Sr5GeP2 [I-4], no spin by r²SCAN => ΔH_f -0.95 eV atom⁻¹
MnCuP [R-3m] by r²SCAN => shear modulus of elasticity 43 GPa, elastic modulus 112 GPa
PdMgF5 [No. 8] by r²SCAN => site magnetic moment (max.) 0.44 μ_B, μ_0M 0.00 T
GaNi4Mn3 [No. 123] by r²SCAN => mass density 7.90 g/cm^3, formation energy with respect to competing phases 32 meV per atom, cohesive energy (E_coh) 4.20 eV atom⁻¹, density of states at the Fermi energy 0.47 per eV per atom